DFT results

Calculations on a freestanding (101)-oriented nonpolar Pbcn Hf0.5Zr0.5O2 thin film with a thickness of 8 cation layers (hkl relative to a 4.9 Å × 5.7 Å × 5.2 Å cell, alternating Hf and Zr cation planes, each surface covered with 2 H2O per 41 Å² cell) with r2SCAN+rVV10 (remark: not checked against measurements; it may have no barrier to the lower form; sensitive to the arrangement of H; only metastable) yield an effective coordination number in cation layer 1 (counted from the face with the higher vacuum level) of 5.3, an effective coordination number in cation layer 2 (counted from the face with the higher vacuum level) of 6.0, an effective coordination number in cation layer 3 (counted from the face with the higher vacuum level) of 5.8, an effective coordination number in cation layer 4 (counted from the face with the higher vacuum level) of 5.8, an effective coordination number in cation layer 5 (counted from the face with the higher vacuum level) of 5.8 and an effective coordination number in cation layer 6 (counted from the face with the higher vacuum level) of 5.8.